Simulation summary

Formula & Symmetry & System & Method & Remark & Result \\
\hline
monoclinic C2N2PbS2 & C2/c & neutral vacant C site, 28-site supercell, all Δμ = 0 relative to the elemental phases & hybrid DFT (HSE06) & - & ΔE_f 1.7 eV \\
Fe4ZnGa & C2/m & (110) surface, 3.5 Å film & DFT (r2SCAN) & - & magnetic moment 2.1 Bohr magnetons per atom \\
orthorhombic In2S2Se2Zn & Cmm2 & - & B1WC & doubtful: it includes the strain energy of another functional's geometry & formation energy referenced to the P-42m phases of ZnIn2Se4 and ZnIn2S4 2.786 meV per atom \\
trigonal Nb6S3SeSi3Te2 & P31m & - & r2SCAN+D3(BJ) & - & D(E) averaged from about 0.4 eV below to about 0.4 eV above E_F 0.370 states/eV per atom; formation energy referenced to the P3m1 phases of Nb2SiSTe and Nb2SiSSe 0.376 meV per atom \\
Ca2PdIn8 & P4/mmm & - & hybrid DFT (HSE06) & - & formation energy -0.4 eV per atom \\
alpha-quartz SiO2 & P3221 & Se substituting for Si, 1 in 9 & rev-vdW-DF2 & doubtful: it includes the strain energy of another functional's geometry & substitution energy E_sub 8.0 eV \\
rhombohedral Al27Cu2Ni16 & R3m & well-separated dopants & mBEEF & - & D(E) averaged from about 0.4 eV below to about 0.4 eV above E_F 0.250 states/eV per atom \\
VP2O7 & C2/c & - & DFT (r2SCAN) & - & largest on-site spin moment 0.790 μB \\
monoclinic As3BrHg2 (110) surface & C2/c & 12.1 Å thick film & TASK & - & calculated smallest direct gap 1.639 eV \\
triclinic Cl3MoS & P-1 & O-for-Cl substitution (site 2 of 3), 1-in-24 replacement & r2SCAN+rVV10 & - & cell spin magnetic moment 7 μB; largest on-site spin moment 0.764 μB \\
tetragonal BiCu2La3O8 & P4mm & Cr-for-Cu substitution (site 1 of 2), 1-in-4 replacement & DFT-PBEsol & - & spin polarization near E_F 63.76 %; cell spin magnetic moment 2.43 μB; largest on-site spin moment 2.116 μB \\
rhombohedral CrFrSe2 & R3m & As-for-Se substitution (site 1 of 2), 1-in-14 replacement & DFT-PBEsol & - & cell spin magnetic moment 20 μB; largest on-site spin moment 3.006 μB \\